With harmonic transition-state theory on optB88-vdW//rev-vdW-DF2, we obtain for the loss of one H atom from adsorbed CoH(PF2) to the Al/Co-terminated CoAl(110) surface, leaving Co(PF2)* and H* (remark: the same calculation in rev-vdW-DF2 missed its lab check on barriers) a log10 of the forward rate constant in s⁻¹ at 200 °C of 11.6, a log10 of the forward rate constant in s⁻¹ at 300 °C of 11.9, a log10 of the forward rate constant in s⁻¹ at 400 °C of 12.1 and a base-10 logarithm of the per-site reverse rate constant in s⁻¹ at 300 °C and unit coverages of 11.4.
With hybrid DFT (HSE06), we obtain for a C dangling bond (backed by three Si) near the interface of SiO2 on the polar faces of 4H-SiC (model 2) (0.9 Å into the 4H-SiC from interface 2, the C face, (000-1), of 4H-SiC against SiO2) (remark: one site in one model; one charge is only metastable; this method failed its lab check) a (+1/0) charge transition level above the VBM of 4H-SiC of -0.25 eV, an energy of the 4H-SiC CBM above the +1/0 transition level of 3.39 eV, a thermodynamic charge-state transition energy (+1/0) measured from the valence band top of amorphous SiO2 of 2.47 eV and a separation between the amorphous SiO2 conduction-band edge and the +1/0 trap level, EC − Et of 5.00 eV.
Calculations on the reaction O-H* + AlMe2(OiPr) → O-AlMe2* + iPrOH (AlMe2(OiPr) = isopropoxodimethylaluminium) at a full inhibitor layer of (dimethylamino)trimethylsilane (bound by SiMe3(NMe2) + H* → SiC3H9* + C2H7N; 2.8 per nm²), less one molecule per cell, on amorphous SiO2 with 4.1×10¹⁴ OH/cm² (A = 1.45 nm² per cell) with optB88-vdW//r2SCAN+rVV10 (remark: not checked against measurements; one patch of a glass that a learned potential made; the slab has a lower form) yield a ΔE, separated reactants → adsorbed products of -1.55 eV and a reaction energy from the separated reactants to the separated products of -0.83 eV.
With CCSD(T)//ωB97X-D3(BJ), we obtain for the gas-phase dissociative ionization e⁻ + ScCl2(OMe) → ScCl2⁺ + OCH3 + 2 e⁻ (remark: not checked against measurements) a thermochemical threshold at 0 K of 12.43 eV.
Calculations on the gas-phase electron-impact dissociative ionization e + MnOBr2 → MnBr2⁺ + O + 2e with ωB97M-V//ωB97X-D3(BJ) (remark: not checked against measurements; unsure, as CCSD(T) disagrees; spin-contaminated) yield a thermochemical threshold at 0 K of 12.40 eV.
Calculations on an O atom (bonded to 1 Ga and 2 Zn at 1.82 to 1.93 Å) in amorphous InGaZnO4 (cooled at 270 K/ps) (defect-free, quenched sample 1) with LAK on r2SCAN geometries (remark: such values missed their lab check; a learned potential made the glass) yield a ¹⁷O quadrupole coupling constant (C_Q) of 3.72 MHz.
With transition-state theory on optB88-vdW//r2SCAN+rVV10, we obtain for the reaction Mo(CO)6 → Mo(CO)5* + CO* at a full inhibitor layer of isopropanol (bound by iPrOH → C3H7O* + ½ H2; 3.9 per nm²), less one molecule per cell, on bare Mo(110) (1.54 nm² cell, gas at 10 Pa) (remark: not checked against measurements; from a constrained structure, not a true saddle; the inhibitors move aside, over an unknown barrier; with estimated vibrations) a decadic logarithm of the reverse reaction rate constant, k in s⁻¹, at 250 °C of 11.4 and a log10 of the fraction of impinging molecules that react at 250 °C of 0.0.
With HSE06-D3//r2SCAN+rVV10, we obtain for SiH3(NiPr2) adsorbate on a fluorinated α-Al2O3(0001) slab, 15.3 bridging F atoms/nm² (molecular adsorption, coverage 0.73 nm⁻²) (remark: not checked against measurements) a binding energy to the surface (negative if bound) of -0.54 eV.
Calculations on cyclo[C(CH2CH3)(SiI2)CHCHCHCH] adsorbate on the Si-terminated IrSi(011) facet (axes b < a < c) with rev-vdW-DF2 (remark: this method missed its lab check) yield a formation energy relative to CH4(g), SiH4(g), HI(g) and H2(g) of 2.23 eV.
With scalar-relativistic r2SCAN, we obtain for a two-atom system of uncharged As and Tc in free space (Φ = V/VC, with VC the bare-nucleus Coulomb repulsion, lowest electronic state found) (remark: not checked against measurements; r2SCAN's free Tc atom has a configuration that isn't the lowest in CCSD(T)) an interatomic screening function at 1 Å separation of 0.00787, an interatomic screening function at 1.1 Å separation of 0.00552, an interatomic screening function at 1.2 Å separation of 0.00381, an interatomic screening function at 1.3 Å separation of 0.00259, an interatomic screening function at 1.4 Å separation of 0.00168 and an interatomic screening function at 1.5 Å separation of 0.00103.
Calculations on the loss of one Cl atom from adsorbed NiCl2 to the Ni/Si-terminated NiSi(111) surface, leaving NiCl* and Cl* with harmonic transition-state theory on rev-vdW-DF2 (remark: this method missed its lab check on barriers; it probably has a faster way to split) yield a log10 of the forward rate constant in s⁻¹ at 200 °C of 10.4, a log10 of the forward rate constant in s⁻¹ at 300 °C of 10.8, a log10 of the forward rate constant in s⁻¹ at 400 °C of 11.1, a base-10 logarithm of the per-site reverse rate constant in s⁻¹ at 300 °C and unit coverages of 4.3 and a log10 of the fraction of gas-phase collisions with the surface that lead to reaction at 300 °C of 0.0.
Calculations on the etch step (*Si)SiF3 + HF(g) + HF(g) → *SiH + HF(g) + SiF4(g) (HF breaking the last Si-Si back bond, with a second HF as the proton's relay; once the site has reacted with 2 HF) on Si(111) covered by 1 ML H (one per top Si atom) (surface area of 1.15 nm² per cell) with r2SCAN+rVV10 (remark: this method missed its lab check on barriers) yield an Ea from the adsorbed state of 1.65 eV, an energy of the transition state relative to the isolated reactants of 0.98 eV and a barrier for the reverse step, starting from an intermediate of 3.27 eV.
Calculations on Sn replacing Hf complexed with a N interstitial (Sn_Hf–N_i) in monoclinic hafnium oxide (charge +3, C1 symmetry, local vibrational mode: the 2nd highest of 2) with HSE06 at r2SCAN's lattice (remark: its lab check passed, but had no case like this; the structure may be metastable in r2SCAN; may lie within the host's longitudinal optical band) yield a harmonic frequency calculated in the 96-atom host supercell with one k-point of 974 cm^-1.
Calculations on the gas-phase dissociative electron attachment e⁻ + guan → (CH3)2CHNCNCH(CH3)2 + NMe2⁻ (parent molecule: the neutral radical of the N,N'-diisopropyl-2-dimethylamidoguanidinato ligand) with ωB97M-V//ωB97X-D3(BJ) (remark: not checked against measurements) yield a thermochemical threshold at 0 K of 0.31 eV.
With DFT (LDA), we obtain for wurtzite AlN alloyed with Gd at 33.3% of the cation sites ((0001) film with εxx = εyy = +1% in the film plane, one Al32Gd16N48 SQS supercell, all dipoles reversed together via the layered hexagonal structure) a switched charge density along c divided by two (Ps) of 102.9 μC cm⁻².
With transition-state theory on r2SCAN+rVV10, we obtain for the reaction HfCp(NMe2)3 → C11H22HfN3* + H* (by C-H scission; HfCp(NMe2)3 = (cyclopentadienyl)tris(dimethylamido)hafnium) at a full inhibitor layer of trimethylamine (bound by NMe3 → C3H8N* + ½ H2; 3.4 per nm²) on clean (110) facet of W (A = 1.48 nm², P = 10 Pa) (remark: not checked against measurements; a product has no bond to the surface, and might desorb; assumes that the H is carried off; the inhibitors move aside, over an unknown barrier; with estimated vibrations) a log₁₀ of the net reaction rate per surface site (s⁻¹) at 150 °C, side reactions ignored of -16.4, a log₁₀ of the net reaction rate per surface site (s⁻¹) at 250 °C, side reactions ignored of -14.6 and a log₁₀ of the net reaction rate per surface site (s⁻¹) at 350 °C, side reactions ignored of -13.4.
With transition-state theory on rev-vdW-DF2//r2SCAN+rVV10, we obtain for the reaction [C4H9S]* + W(CO)6 → [C4H9S]W(CO)5* + CO at a full inhibitor layer of butanethiol (bound by BuSH → C4H9S* + ½ H2; 5.6 per nm²), less one molecule per cell, on bare TiN(100) (1.78 nm² cell, gas at 10 Pa) (remark: not checked against measurements; a higher saddle may lie on the way; an unconfirmed saddle; other bonds change too; the reference layer relaxed to a lower form; with estimated vibrations) a decadic logarithm of the reverse reaction rate constant, k in s⁻¹, at 250 °C of 4.9.
Calculations on an In atom (bonded to 5 O; 3.51 Å from the defect) at interstitial H (charge +1; as a hydroxyl; nearest metals In at 2.4 Å, In at 2.8 Å, Zn at 2.8 Å, In at 2.8 Å and In at 2.9 Å) in a-InGaZnO (In:Ga:Zn = 3:1:1) with DFT (r2SCAN) (remark: such values missed their lab check, which had only other elements; a learned potential made the glass) yield a ¹¹⁵In quadrupolar coupling constant C_Q of 247 MHz and an asymmetry parameter η of the electric field gradient tensor of 0.59.
Calculations on Os on Si's site paired with one Si vacancy in OsSi (space group Pm-3m) with PBEsol + transition-state theory with r2SCAN vibrations (remark: the same calculation in r2SCAN missed its lab check on diffusion in compounds; uses lower magnetic states in which it wasn't relaxed) yield a log10(D_defect / cm² s⁻¹) at 300 °C of -16.9.
With DFT (r2SCAN), we obtain for Ca-Hf co-doped wurtzite GaN with 4.17% Ca and 4.17% Hf on the cation sites (zero stress, single Ga44Ca2Hf2N48 SQS, homogeneous polarization switching via the nonpolar h-BN-like phase) (remark: the same calculation in r2SCAN+rVV10 missed its lab check; real films switch at far lower fields) a theoretical intrinsic coercivity from the steepest slope of the polarization-reversal path, forward of 35.5 MV/cm and an intrinsic switching field from the maximum slope of the energy path, backward of 34.4 MV/cm.
With transition-state theory on r2SCAN+rVV10, we obtain for the reaction [C6H17N2Si]* + HfCl4 → Cl* + [C6H17N2Si]HfCl3* at a full inhibitor layer of bis(dimethylamino)dimethylsilane (bound by SiMe2(NMe2)2 → SiC6H17N2* + ½ H2; 1.9 per nm²) on bare Ru(0001) (1.57 nm² cell, gas at 10 Pa) (remark: not checked against measurements; from a constrained structure, not a true saddle; the constraint may raise the top; the product can fall back, so it assumes a further step that takes 1 s; with estimated vibrations) a log₁₀ of the net reaction rate per surface site (s⁻¹) at 150 °C, side reactions ignored of -5.6, a log₁₀ of the net reaction rate per surface site (s⁻¹) at 250 °C, side reactions ignored of -7.0 and a log₁₀ of the net reaction rate per surface site (s⁻¹) at 350 °C, side reactions ignored of -8.0.
With B3LYP-D4/C-PCM with no outer waters, we obtain for [Cu(NH3)3]⁺ dissolved in water (trigonal planar, singlet) a shortest bond length from Cu to ammonia of 2.040 Å and a longest bond length from Cu to ammonia of 2.090 Å.
With transition-state theory on ωB97M-V//PBE0-D3(BJ), we obtain for the gas-phase reaction PMe3 + NH3 → PMe2(NH2) + CH4 (remark: not checked against measurements; the barrier from the reactants' complex may be much higher) a log10 k_eff (s⁻¹) per molecule at 100 Pa co-reactant pressure and 200 °C of -28.4, a log10 k_eff (s⁻¹) per molecule at 100 Pa co-reactant pressure and 300 °C of -22.9 and a log10 k_eff (s⁻¹) per molecule at 100 Pa co-reactant pressure and 400 °C of -18.9.
Calculations on the removal of one surface atom as CuO(g) on Cu(100) slab, initially bare, with O surface coverage of 3.9 atoms per square nanometre (surface area of 1.01 nm² per cell) with r2SCAN+rVV10 (remark: not checked against measurements; an upper bound) yield an E_removal (easiest site found, any ligands from the surface) of 6.52 eV.